With PBEsol, we obtain for Fr3CuAg2Bi2 (P-1) (P-1 order with 33% unlike pairs) an electron effective mass m* of 0.17 m0.